Calculated properties

At the r2SCAN level, CoGe2 in Cmce (+0.75% biaxial strain in the (001) plane) shows a maximum distance from Ge to its first-shell neighbors of 3.002 angstrom and a strain perpendicular to the (001) plane of -0.498 %.